First-principles data

Within PBE, O4S3TeZr4 (space group R3, no. 146) is found to have a longitudinal speed of sound in a polycrystal of 5.737 km/s, a transverse speed of sound in a polycrystal of 2.894 km/s and an elastic Debye temperature of 379.0 K.